Calculated properties

Calculations on Al2TaSbO8 [P2, No. 3] with DFT-PBE yield a calculated band gap of 2.51 eV.
Calculations on CdZn2S3 [P3m1, No. 156] with PET-OMat-S (machine-learned potential) yield a volume of 22.1 Å³/atom.